MACE-MPA-0+D3(BJ) (machine-learned potential) run on Ag4TeSe (space group P4mm) finished: V/N = 25 Å³ per atom
PBEsol run on Y2Ni4SnSi3 (space group No. 38) finished: V/N = 16 Å³ per atom
r2SCAN run on RuAl2 (space group No. 139), [001] axis strained uniaxially by +1.5% finished: V/N = 14 Å³ per atom
PBEsol run on In3Al2P2Sb3 (space group No. 160) finished: V/N = 28 Å³ per atom